## Nb<sub>3</sub>MoCo<sub>8</sub> (P3m1)
HSE06 results
remark: doubtful
ΔH<sub>f</sub>: -0.05 eV per atom

## RuCuO<sub>4</sub> (P2<sub>1</sub>/c), (001) face, 10.3 Å film
r2SCAN results
avg. NN distance r<sub>NN</sub>: 1.838 Å
height difference between the highest and lowest nuclei in the film: 9.542 Å
minimum interatomic distance: 1.764 Å

## CsK2I3 (I4/mmm)
PBEsol results
incompressibility: 11 GPa

## Zr<sub>3</sub>Ga<sub>5</sub> (Cmcm), (110) face, 11.0 Å film
HISS results
calculated energy gap: 0.00 eV

## CuAg<sub>2</sub>InTiSe<sub>4</sub> (P-42m)
WC results
remark: doubtful: it includes the strain energy of another functional's geometry
mixing energy relative to Ag<sub>3</sub>InTiSe<sub>4</sub> and Cu<sub>3</sub>InTiSe<sub>4</sub> in the P-43m structure: -20.09 meV atom⁻¹

## Sn3Ge3Si8 (R3m), neutral Ge vacancy (site 2 of 3), 42-atom cell
LDA results
calculated ε(lowest unoccupied) − ε(highest occupied): 0.000 eV

## calcium triphosphide, (110)-oriented film, about 11 Å thick, with Sb for the outermost P
HSE06 results
E<sub>vac</sub> − E<sub>F</sub>: 4.48 eV

## perovskite calcium hafnium sulfide, (100) face, 13.9 Å film
HSEsol results
calculated E<sub>g</sub> (direct): 2.734 eV

## In3NAsSb (Cm), (010) surface, 8.2 Å film
LDA results
electron affinity: 4.34 eV

## Ta<sub>3</sub>B<sub>2</sub> (P4/mbm), Ag<sub>Ta</sub> (6-fold site), 1 in 24
PBEsol results
ΔE<sub>sub</sub>: 4.48 eV

## Cu<sub>2</sub>Sb<sub>3</sub> (R-3c), (10-11) face, 8.4 Å film
PBEsol results
near-Fermi-level density of states (DOS, window half-width ≈ 0.2 eV): 0.493 states/eV per atom

## ScAgTe2 (P-421m)
RS-DDH results
calculated largest E<sub>g</sub> near the Fermi energy: 0.877 eV
calculated ε(lowest unoccupied) − ε(highest occupied): 0.877 eV

## Ni<sub>3</sub>Ag<sub>6</sub>In<sub>2</sub> (C2/m)
HSEsol results
near-Fermi-level density of states (DOS, window half-width ≈ 0.4 eV): 0.325 states/eV per atom

## CaNi<sub>5</sub>In (C2/m)
r2SCAN results
lattice parameter along the a axis: 8.366 Å
cell length b: 4.832 Å
lattice constant c: 10.19 Å

## AgGaSTe (I2<sub>1</sub>2<sub>1</sub>2<sub>1</sub>)
r2SCAN results
volume: 25.7 A^3/atom

## Ti<sub>2</sub>PSb (P6<sub>3</sub>/mmc), Ge<sub>Sb</sub>, 1 in 8
r2SCAN results
ΔE<sub>sub</sub>: 0.48 eV

## C49 HfSi2 (Cmcm), Pb substituting for Si (next to 4 Hf and 4 Si), 12.5% Pb
PBEsol results
remark: doubtful: the k-mesh, or the interpolation on it, may be too coarse
near-Fermi-level density of states (DOS, window half-width ≈ 0.4 eV): 0.297 states/eV per atom

## Ta<sub>2</sub>BP (P6<sub>3</sub>/mmc)
r2SCAN results
ΔH<sub>f</sub>: -0.93 eV per atom

## 1T-niobium disulphide (P-3m1), N<sub>S</sub>, 1 in 18
HSE06+D3(BJ) results
ΔE<sub>sub</sub>: 1.02 eV

## Cd<sub>4</sub>SnSTe<sub>2</sub>Se<sub>2</sub> (C2/m)
r2SCAN results
calculated energy gap: 0.00 eV

## In<sub>2</sub>Ga<sub>2</sub>S<sub>5</sub>Se (C2), neutral v<sub>S</sub> (site 2 of 3), 30-atom cell, from the pure elements
r2SCAN results
formation energy E<sub>f</sub>: 3.00 eV

## La<sub>2</sub>Zn<sub>4</sub>Al<sub>3</sub>Si (P-4m2), neutral v<sub>Al</sub> (5-fold site), 40-atom cell, from the pure elements
r2SCAN results
remark: doubtful
formation energy E<sub>f</sub>: 1.44 eV

## Mg<sub>2</sub>PbMnO<sub>6</sub> (R3), Li<sub>Mg</sub> (site 1 of 2), 1 in 8
r²SCAN+rVV10 results
total magnetization of the cell: 11 μB
maximum spin magnetic moment on a single atom: 2.638 μB

## Nb6Cu7 (R-3m), (10-11) surface, 4.2 Å film
HISS results
E<sub>vac</sub> − E<sub>F</sub>: 3.96 eV